Calculated properties

Formula & System & Theory & Remark & Result \\
\hline
a-LaAlO3 & reaction La-O + NH3 → La-NH2 + H-O of one molecule with one La-O bond, at one 2.45 Å bond picked as typical, with the attacked La bonded to 6 O, and the leaving O to 1 Al and 3 La at angles of 99°, 112° and 121° to the bond, in the product & r2SCAN+rVV10 & a learned potential made the glass; other bonds change too; the attacked bond doesn't fully break & Bader charge on the attacked La atom 2.16 e; Bader effective charge of the departing O atom -1.45 e; Bader charge on the N atom of the molecule -1.48 e; net Bader charge on the transferring H 0.61 e \\
a-La2O3 & reaction La-O + HF → La-F + H-O of one molecule with one La-O bond, at one 2.46 Å bond picked as typical, with the attacked La bonded to 7 O, and the leaving O to 4 La at angles of 104°, 106° and 135° to the bond, in the product & r2SCAN+rVV10 & a learned potential made the glass; other bonds change too; the molecule falls apart with no barrier & Bader charge on the attacked La atom 2.06 e; Bader effective charge of the departing O atom -1.38 e; Bader charge on the F atom of the molecule -0.83 e; net Bader charge on the transferring H 0.61 e \\
a-La2Si2O7 & reaction La-O + H2O → La-OH + H-O of one molecule with one La-O bond, at one 2.36 Å bond picked for a low product, with the attacked La bonded to 7 O, and the leaving O to 3 La at angles of 109° and 110° to the bond, in the product & r2SCAN+rVV10 & a learned potential made the glass; other bonds change too; the molecule falls apart with no barrier; the attacked bond doesn't fully break & Bader charge on the attacked La atom 2.23 e; Bader effective charge of the departing O atom -1.34 e; Bader charge on the O atom of the molecule -1.35 e; net Bader charge on the transferring H 0.60 e \\